r2SCAN gives SrRuZnH6 [R3m] a mean electron effective mass of 0.85 electron masses.

r2SCAN+D3(BJ)-ATM gives HfZrS3Se [Cm] (remark: doubtful) a mean electron effective mass of 0.65 electron masses.

r2SCAN gives Pb6Se3TeS2 [C2/m] a mean electron effective mass of 0.15 electron masses.

PBEsol+U+D3(BJ) predicts that Zn2BiSbO6 [R-3] has a mean electron effective mass of 0.35 electron masses.

GAM predicts that Ba2LuO3Br [P4/nmm] has a mean electron effective mass of 0.69 electron masses.

HSE06 predicts that B2CS [I-42d] has a mean electron effective mass of 0.35 electron masses.

LDA predicts that CaAl2B2O7 [R32] has a mean electron effective mass of 0.55 electron masses.

r2SCAN gives CdTiSeO6 [P312] a mean electron effective mass of 0.46 electron masses.